Simulation summary

r2SCAN predicts that LaMg₂Au₂Sn₂ (space group R-3m, no. 166) has a resistivity times mean free path along worst axis of 22.7 ×10⁻¹⁶ Ω m². r2SCAN gives Sc₆Co₂Ga (space group Immm, no. 71) a volume of 19.3 Å³ per atom. r2SCAN predicts that K₃Pr₂SmO₆ (space group C2/m, no. 12) has an electron density of states mass of 1.5 m_e, an effective density of conduction states at 300 K of 4.6e+19 per cm³, a distance to the next conduction band of 0.62 eV, a hole mass of 3.5 m_e, a hole density of states mass of 7.2 m_e and an effective density of valence states at 300 K of 4.8e+20 per cm³. r²SCAN + SOC predicts that Li₂In₂GeSe₆ (space group Cc, no. 9) has a valence spin splitting of 7 meV, a valence spin splitting coefficient α of 0.15 eV Å, a conduction spin splitting of 0.00 meV and a conduction spin splitting coefficient α of 0.06 eV Å. r2SCAN gives CaAgAs (space group P6₃/mmc, no. 194) a formation energy of -0.86 eV per atom. r2SCAN predicts that TaMnAl2 (space group P4mm) has a volume of 14.4 Å³ per atom. r²SCAN+rVV10 gives GaZr₂Te₄ (space group C2/m, no. 12) a reflectance (450 nm) of 30 %, a reflectance (550 nm) of 26 %, a reflectance (633 nm) of 38 % and a reflectance (650 nm) of 41 %. HSE06 predicts that BaLuSi₄N₇ (space group P6₃mc, no. 186) has a calculated band gap of 4.26 eV. r2SCAN predicts that LaYZnGa (space group F-43m, no. 216) (remark: metallic, and in good metals electrons carry most of the heat) has an electronic thermal conductivity by Wiedemann Franz at 300 K of 14 W/(m K), a bulk over shear modulus of 1.65, a longitudinal sound speed of 4.24 km/s, a transverse sound speed of 2.45 km/s, a mean sound speed of 2.72 km/s, a Debye temperature of 278 K and a minimum lattice thermal conductivity of 0.60 W/(m K). r2SCAN gives Ti₂MoRh (space group P4/mmm, no. 123) an interband ε2 (0.5 eV) of 73, an interband ε2 (0.75 eV) of 48, an interband ε2 (1 eV) of 43, an interband ε2 (1.25 eV) of 41, an interband ε2 (1.5 eV) of 33 and an interband ε2 (2 eV) of 36. r2SCAN gives La₃Zn₄Al₄ (space group Immm, no. 71) a magnetisation of 0.031 T and a spin polarisation at Fermi level of -5 %. r²SCAN shifted to the HSE06 gap predicts that K₃La(BO₃)₂ (space group Pnnm, no. 58) has a refractive index at long wavelengths of 1.63, an electronic permittivity of 2.66, a refractive index at 589 nm of 1.65, a birefringence at long wavelengths of 0.035, a birefringence at 589 nm of 0.037 and a Abbe number of 52. r2SCAN gives ordered Hf₀.₇₅Ti₀.₂₅Fe (space group P4/mmm, no. 123) a colour CIELAB (L*) of 77, a colour CIELAB (a*) of 0.00, a colour CIELAB (b*) of -2 and a colour CIELAB (C*) of 2. r2SCAN predicts that HfNb₄Sb₄ (space group I4/m, no. 87) has an interband ε2 (0.5 eV) of 50, an interband ε2 (0.75 eV) of 42, an interband ε2 (1 eV) of 32, an interband ε2 (1.25 eV) of 25, an interband ε2 (1.5 eV) of 21 and an interband ε2 (2 eV) of 20. r²SCAN+U predicts that MnO₂ (space group P4₂/m, no. 84) has an electron density of states mass of 1.9 m_e, an effective density of conduction states at 300 K of 6.6e+19 per cm³, a distance to the next conduction band of its spin of 0.09 eV, a hole mass of 5.1 m_e, a hole density of states mass of 4.3 m_e and an effective density of valence states at 300 K of 2.3e+20 per cm³. r2SCAN gives Ca3Au2In (space group P4/mmm) a mean Bader charge (Ca) of 1.36 e, a mean Bader charge (Au) of -1.44 e and a mean Bader charge (In) of -1.21 e. Experiment gives BeTe (F-43m) a band gap of 2.8 eV. HSE06 gives BeTe (space group R-3m) a calculated band gap of 2.54 eV. r2SCAN gives Ba₂Rh₁₂Si₇ (space group P-6, no. 174) a nearest neighbours (Rh–Si) of 2.31 Å and a nearest neighbours (Ba–Rh) of 3.14 Å. r2SCAN gives BaNd₂CoS₅ (space group I4/mcm, no. 140) a Neel temperature without 4f moments of 43 K, a mean field temperature without 4f moments of 59 K, a Curie Weiss temperature without 4f moments of -59 K, a magnon bandwidth of 10 meV, a fastest magnon speed of 6.6 km/s and a slowest magnon speed of 4.8 km/s. r2SCAN gives Y₅ZnSi₂ (space group I4/mcm, no. 140) an interband ε2 (3 eV) of 8.3 and an interband ε2 (5 eV) of 7.9. r²SCAN+rVV10 predicts that YZrBi (space group P4/nmm, no. 129) has a field gradient Vzz (Bi) of 2.55 ×10²¹ V/m², a field gradient's asymmetry (Bi) of 0.00, a quadrupole coupling size (Bi) of 26.0 MHz and a highest NQR line (Bi) of 4.34 MHz. Measurements on HgS (phase not stated) find a bulk modulus of 68.6 GPa. r²SCAN+rVV10 predicts that HgS (space group Fddd, no. 70) has a hydrostatic bulk modulus of 15.1 GPa. r2SCAN predicts that Ba₂CuIn₇ (space group P-4m2, no. 115) has a formation energy of -0.42 eV per atom. r2SCAN predicts that NaHg(SO₄)F (space group C2/c, no. 15) has a hole mass (at 3° from c) of 1.6 m_e, a hole mass (along b) of 4.1 m_e and a hole mass (at 3° from the normal to the bc plane) of 29 m_e.